| Crystal | Space group | System | Theory | Result |
|---|---|---|---|---|
| tetragonal VPO5 | P4/nmm, tetragonal | initial symmetry P4/n | PET-OMAD-S (machine-learned potential) | elastic stiffness constant C44 13.79 GPa; relative energy vs. the P4/nmm polymorph 0.00 meV/atom; Poisson's ratio (Voigt–Reuss–Hill average) 0.242; polycrystalline longitudinal elastic wave velocity v_l 5.371 km s⁻¹; shear sound speed (polycrystalline) 3.134 km s⁻¹; Debye temperature from elastic wave velocities 452.7 K |
| tetragonal Cs5CoSeO2 | P4/mmm, tetragonal | - | MACE-MPA-0 (machine-learned potential) | elastic stiffness constant C44 5.89 GPa; Poisson's ratio (Voigt–Reuss–Hill average) 0.298; polycrystalline longitudinal elastic wave velocity v_l 2.669 km s⁻¹; shear sound speed (polycrystalline) 1.431 km s⁻¹; Debye temperature from elastic wave velocities 141.6 K |
| tetragonal Ca2MgCu4Ga3 | P-4m2, tetragonal | - | PET-OMat-S (machine-learned potential) | elastic stiffness constant C44 16.96 GPa; Poisson's ratio (Voigt–Reuss–Hill average) 0.373; polycrystalline longitudinal elastic wave velocity v_l 4.103 km s⁻¹; shear sound speed (polycrystalline) 1.846 km s⁻¹; Debye temperature from elastic wave velocities 234.1 K |
| In7N2P5 | I-4m2 | - | PET-OMat-S (machine-learned potential) | elastic stiffness constant C44 44.90 GPa; Poisson's ratio (Voigt–Reuss–Hill average) 0.283; empirical-model Hv 5.367 GPa; polycrystalline longitudinal elastic wave velocity v_l 4.812 km s⁻¹; shear sound speed (polycrystalline) 2.646 km s⁻¹; Debye temperature from elastic wave velocities 308.5 K |